1. magnesium gallium aluminum oxide (Mg2GaAl3O8) (P1), neutral O vacancy defect (site 7 of 8), 28 atoms per supercell, pure elements as reference: DFT (PBEsol) (remark: doubtful: it relaxed to a cell whose proportions differ from the given one's by over 8%) formation energy 4.21 eV
2. ordered Sn0.1875Si0.1875Ge0.625 (Imm2), neutral Si-on-Sn antisite (next to 2 Ge and 2 Si), 32 atoms per supercell, pure elements as reference: DFT (PBE) formation energy 0.12 eV
3. CuAl3 intermetallic (P-3m1), neutral Al vacancy defect (next to 12 Al), Cu-rich case, periodic cell with 36 atoms: DFT (PBEsol) formation energy 0.76 eV
4. zirconium mononitride (P6_3/mmc), neutral Zr vacancy defect, N-rich case, periodic cell with 36 atoms: MACE-MPA-0 (machine-learned potential) formation energy 0.36 eV
5. ordered AlSe0.5S0.5 (P-6m2), neutral S vacancy defect, 32 atoms per supercell, pure elements as reference: DFT (LDA) (remark: doubtful: it includes the strain energy of another functional's geometry) formation energy 3.88 eV
6. GeC (Imm2), neutral Ge vacancy (site 2 of 3), 30-atom cell, Ge-rich: DFT (PBE) formation energy 0.64 eV
7. yttrium scandium nitride (YSc4N5) (C2/m), neutral Sc vacancy defect (site 2 of 2), 30 atoms per supercell, pure elements as reference: DFT (PBE) formation energy 8.99 eV
8. delta-Pd2Al3 (P-3m1), neutral B interstitial, 30-atom cell, Al-rich: DFT (r2SCAN) formation energy 2.73 eV
9. TiSi2O6 (C222), neutral O vacancy defect (next to 2 Si), 36 atoms per supercell, pure elements as reference: DFT (PBEsol) formation energy 5.54 eV
10. GeSi3O8 (C2), neutral Si interstitial, 24-atom cell, from the pure elements: DFT (PBE) (remark: doubtful: it includes the strain energy of another functional's geometry) formation energy 1.71 eV
11. strontium zirconium arsenide (SrZrAs2) (R-3m), neutral Zr vacancy defect, 28 atoms per supercell, pure elements as reference: PET-OMAD-S (machine-learned potential) formation energy 6.23 eV
12. ZrTe2 (P-3m1), neutral H interstitial, 27-atom cell, Te-rich: SevenNet-0 (machine-learned potential) (remark: doubtful: it includes the strain energy of another functional's geometry) formation energy 0.11 eV
13. scandium copper indium oxide (ScCu2InO4) (P-3m1), neutral Cu-on-In antisite, referenced to the elemental phases, 32 atoms per supercell, biaxial ε_∥ = -1% in (0001): MACE-MPA-0 (machine-learned potential) formation energy 2.72 eV
14. scandium indium gallium nitride (Sc2InGaN4) (Cmmm), neutral N vacancy defect (next to 1 Ga, 1 In and 4 Sc), 32 atoms per supercell, pure elements as reference: DFT (PBE) formation energy 2.16 eV
15. SiGe2N4 (P2_1/m), neutral Ge vacancy defect (site 2 of 2), 28 atoms per supercell, pure elements as reference: AM05 (remark: doubtful: it includes the strain energy of another functional's geometry) formation energy 9.03 eV
16. chalcopyrite magnesium silicon nitride, neutral N vacancy defect, 32 atoms per supercell, pure elements as reference: PBE+D3 (remark: doubtful: it includes the strain energy of another functional's geometry) formation energy 5.44 eV
17. zirconium tantalum carbide (ZrTa3C4) (Pm-3m), neutral C vacancy defect (next to 6 Ta), 32 atoms per supercell, pure elements as reference: PET-OMat-S (machine-learned potential) formation energy 0.37 eV
18. nickel thiophosphate (C2/m), neutral S vacancy defect (site 2 of 2), 30 atoms per supercell, pure elements as reference: r2SCAN+rVV10 (remark: doubtful: it includes the strain energy of another functional's geometry) formation energy 1.63 eV
19. ordered Hf0.5Ti0.5Si2 (Amm2), neutral Ti-on-Si antisite (site 4 of 4), 30 atoms per supercell, pure elements as reference: PET-MAD-S 1.6 (machine-learned potential) formation energy 1.16 eV
20. WMoSSe3 (P3m1), neutral Se-on-W antisite, referenced to the elemental phases, 24 atoms per supercell, biaxial ε_∥ = -2% in (0001): DFT (PBEsol) (remark: doubtful: it includes the strain energy of another functional's geometry) formation energy 5.86 eV
21. barium palladium fluoride (BaPdF4) (I4/mcm), neutral Pd vacancy defect, 24 atoms per supercell, pure elements as reference: MACE-MPA-0 (machine-learned potential) formation energy 1.73 eV
22. cubic disodium sulfide, neutral S vacancy defect, Na-rich case, periodic cell with 48 atoms: DFT (PBEsol) (remark: doubtful: it includes the strain energy of another functional's geometry) formation energy 0.74 eV
23. NbMo2CN2 (P3m1), neutral H interstitial, 24-atom cell, from the pure elements: DFT (PBE) formation energy 0.87 eV
24. ordered Mg0.25Zn0.75O (Pm), neutral O interstitial, 32 atoms per supercell, pure elements as reference: MACE-MPA-0 (machine-learned potential) formation energy 1.18 eV
25. Li4AgF5 (C2/m), neutral Li vacancy (5-fold site), 30-atom cell, from the pure elements: SevenNet-l3i5 (machine-learned potential) formation energy 4.32 eV
26. copper indium aluminum oxide (Cu2InAlO4) (Pnnm), neutral In vacancy defect, 32 atoms per supercell, pure elements as reference: DFT (PBE) formation energy 5.10 eV
27. In2AlP2Sb (I4mm), neutral Sb-on-P antisite (next to 5 In), 30 atoms per supercell, pure elements as reference: DFT (PBE) formation energy -0.12 eV
28. potassium silver selenide (KAg3Se2) (C2/m), neutral Ag vacancy defect (next to 6 Ag and 3 Se), 36 atoms per supercell, pure elements as reference: DFT (PBE) formation energy 0.57 eV
29. In4NPAs2 (P1), neutral N vacancy, 32-atom cell, from the pure elements: DFT (PBE) formation energy 0.13 eV
30. nickel monoxide (R-3m), neutral Li interstitial defect, O-rich case, periodic cell with 28 atoms: DFT (PBE) (remark: doubtful: it includes the strain energy of another functional's geometry) formation energy 2.22 eV
31. tantalum(V) oxide (Pbam), neutral O vacancy defect (site 3 of 3), O-rich case, periodic cell with 28 atoms: DFT (r2SCAN) (remark: doubtful: it includes the strain energy of another functional's geometry) formation energy 6.52 eV
32. 4H-germanium (P6_3/mmc), neutral lattice vacancy (site 2 of 2), referenced to the elemental phases, 32 atoms per supercell, biaxial ε_∥ = -3% in (0001): DFT (PBEsol) (remark: doubtful: it includes the strain energy of another functional's geometry) formation energy 1.94 eV